Simulation summary

According to r²SCAN, elemental tin (space group Cmcm) (+1.5% biaxial strain in the (001) plane) has an energy relative to the unstrained cell of 4.511 meV/atom and a mean in-plane stress, positive in tension of 1.234 GPa.
At the GFN1-xTB (tight binding) level, CdPb5SeTe5 (space group P3m1) (-2.4% biaxial strain in the (0001) plane) shows an energy relative to the unstrained cell of 6.710 meV/atom and a mean in-plane stress, positive in tension of -1.576 GPa.
At the r²SCAN level, Sc2Ga4AlInO12 (space group C2) (-1% uniaxial strain along [100]) shows an energy relative to the unstrained cell of 0.688 meV/atom and a uniaxial stress, positive in tension of -1.737 GPa.
According to rigid-ion Morse (force field), SnGeO4 (space group Cmmm) (-1.2% biaxial strain in the (100) plane) has an energy relative to the unstrained cell of 4.711 meV/atom and a mean in-plane stress, positive in tension of -6.045 GPa.
At the PET-OMAD-S (machine-learned potential) level, CuPd6Nb (space group Amm2) (+3% biaxial strain in the (010) plane) shows an energy relative to the unstrained cell of 25.25 meV/atom and a mean in-plane stress, positive in tension of 8.989 GPa.
At the SevenNet-0 (machine-learned potential) level, ordered Ta0.5Nb0.5Ir3 (space group P-6m2) (+1.5% biaxial strain in the (0001) plane) shows an energy relative to the unstrained cell of 4.982 meV/atom and a mean in-plane stress, positive in tension of 3.304 GPa.
At the CHGNet 0.3.0 (machine-learned potential) level, B19 IrW (space group Pmma) (+2.25% shear strain between [001] and [100]) shows an energy relative to the unstrained cell of 0.895 meV/atom and a shear stress of 0.773 GPa.
According to EAM (force field), Al4Co5Ti3 (space group Pmm2) (+4.5% biaxial strain in the (010) plane) (remark: doubtful: it relaxed to a cell whose proportions differ from the given one's by over 8%) has an energy relative to the unstrained cell of 23.55 meV/atom and a mean in-plane stress, positive in tension of 4.925 GPa.
At the PET-MAD-S 1.6 (machine-learned potential) level, B2 RuHf (-1.5% uniaxial strain along [111]) shows an energy relative to the unstrained cell of 2.322 meV/atom and a uniaxial stress, positive in tension of -2.862 GPa.
At the PET-OMat-S (machine-learned potential) level, Al2GaCo (space group Cmcm) (-3% biaxial strain in the (010) plane, other dimensions held) shows an energy relative to the unstrained cell of 19.08 meV/atom and a mean in-plane stress, positive in tension of -7.696 GPa.
At the MACE-MPA-0 (machine-learned potential) level, Ga6AuCa (space group P4/mmm) (+1.5% biaxial strain in the (001) plane) shows an energy relative to the unstrained cell of 1.461 meV/atom and a mean in-plane stress, positive in tension of 0.769 GPa.
According to PET-OMat-S+D3(BJ) (machine-learned potential), ordered In0.8Al0.2N (space group Cm) (-1.5% biaxial strain in the (001) plane, other dimensions held) has an energy relative to the unstrained cell of 6.691 meV/atom and a mean in-plane stress, positive in tension of -5.055 GPa.
According to SevenNet-0 (machine-learned potential), NiCo2Fe (space group I-4m2) (+0.8% biaxial strain in the (001) plane) has an energy relative to the unstrained cell of 0.543 meV/atom and a mean in-plane stress, positive in tension of 1.024 GPa.
According to SevenNet-l3i5 (machine-learned potential), CsCl-type InRh (+1.5% uniaxial strain along [111], other dimensions held) has an energy relative to the unstrained cell of 2.399 meV/atom and a uniaxial stress, positive in tension of 2.923 GPa.
At the r2SCAN+D3(BJ) level, Ti2HfTe6 (space group P-31m) (-1.2% biaxial strain in the (0001) plane) shows an energy relative to the unstrained cell of 2.894 meV/atom and a mean in-plane stress, positive in tension of -1.200 GPa.
At the MACE-MPA-0+D3(BJ) (machine-learned potential) level, C4H5NO4Se (space group P-1) (+1.6% uniaxial strain along [010]) (remark: doubtful: a label or description may not fit the structure that was computed) shows an energy relative to the unstrained cell of 0.216 meV/atom and a uniaxial stress, positive in tension of 0.313 GPa.